IGZO (InGaZnO4) in P2/m, no. 10, nearest-neighbor V_Zn–Hf_In pair, Ga and Zn ordered in rows, charge 0, spin 1/2, on the In site with 6 O at a mean 2.19 Å, about C1 symmetry, nucleus: O with 1 Ga at 1.89 Å and 1 Zn at 1.99 Å, with the most spin
functional: r2SCAN on HSE06 geometries
remark: this charge is never the stable one
quadrupole coupling eQVzz/h of ¹⁷O: -12.0 MHz
net spin on the atom (in its Voronoi cell): 0.769 electrons

gaseous H2SO4, name: sulfuric acid
functional: r2SCAN-D4//ωB97X-D3(BJ)
remark: this method's mean absolute error is over its lab check's limit
vertical ionization energy: 11.83 eV

bare Mo(110), C atom (bonded to 3 H and C; one of 2 alike) of intact adsorbed SiMe3(NEt2), coverage 0.89 per nm²
functional: RPBE ΔSCF on r2SCAN+rVV10 geometries
remark: its lab check passed, but had no case like this; the hole is probably overscreened in this small cell; a charge-transfer final state, so the main line may lie higher
core-level C 1s binding energy (from the Fermi level, calibrated to one measured line): 285.55 eV

the gas-phase reaction SiCl4 + HF → SiFCl3 + HCl
functional: r2SCAN-D4//PBE0-D3(BJ)
remark: not checked against measurements; the barrier from the reactants' complex may be much higher
activation enthalpy at 298 K (one step, from separated reactants): 104.3 kJ/mol

surface reaction WF6(ads) + BH2(ads) → WF5(ads) + BH2F(ads) on W(110)
functional: harmonic transition-state theory on rev-vdW-DF2
remark: this method missed its lab check on barriers; an adsorbed state has a lower form, perhaps behind a barrier; the path may rise further; only an estimate, as no saddle converged; further bonds break past the saddle
log10 of the forward rate constant in s⁻¹ (200 °C, per site at unit coverages): 7.8
log10 of the forward rate constant in s⁻¹ (300 °C, per site at unit coverages): 8.4
log10 of the forward rate constant in s⁻¹ (400 °C, per site at unit coverages): 8.9

non-crystalline In–Ga–Zn oxide with [In]:[Ga]:[Zn] = 5:1:3, O atom (bonded to 3 In and 1 Ga; 3.39 Å from the defect) at an O vacancy holding two H (charge +2; as one H on metal and a hydroxyl; the missing O was bonded to 3 In and 1 Zn; nearest metals In at 2.1 Å, In at 2.1 Å, In at 2.6 Å, Zn at 2.7 Å and In at 3.6 Å)
functional: r2SCAN meta-GGA
remark: such values missed their lab check; a learned potential made the glass; includes a lasting rearrangement of the glass
quadrupole coupling C_Q of ¹⁷O: 3.00 MHz
field-gradient asymmetry η: 0.86

Si dangling bond (backed by two Si and one O) with P in place of the Si near the interface of HfO2 on Si(001), at a depth of 0.5 Å in Si, measured from interface 1 between its upper (001) face and HfO2
functional: HISS
remark: one site in one model; shallow levels aren't counted
stable charge with the Fermi level at the VBM of Si: 0.00 e
stable charge with the Fermi level at the CBM of Si: -2 e

OH-terminated disordered RuO2 layer on Ru(0001) at 3.8 OH/nm², modelling native ruthenium oxide, MoCl5 adsorbed, 1.57 nm² periodic slab model
functional: optB88-vdW//r2SCAN+rVV10
remark: not checked against measurements; includes a change of the surface's moments; includes a rearrangement of the surface; its electronic state is in doubt; one patch of a glass that a learned potential made
molecular adsorption energy (negative if bound): -2.38 eV